{"compound": "interstitial tungsten within the layer of free-standing single-layer 2H-WS2", "method": "HSE", "remark": "the same atoms are lower as another defect; not checked against measurements", "neutral defect formation energy referenced to bcc W [eV]": 5.90, "E_f (q = 0, W-rich) [eV]": 5.90, "E_f (q = 0, S-rich) [eV]": 8.65}